[r²SCAN+D3(BJ)] LiTiSi2O6 pyroxene (001) surface, 5.0 Å thick film: largest local spin magnetic moment μ_spin = 0.137 μB